Computed values

Compound, Space group, System, Functional, Er–P interatomic distance (4 closest P neighbours) [Å], Longitudinal force constant ΦL(Er–P) for the 4 P atoms nearest to Er [eV/Å²]
zinc-blende InP, F-43m, "Er on In's site, neutral", PBEsol, 2.65, 6.5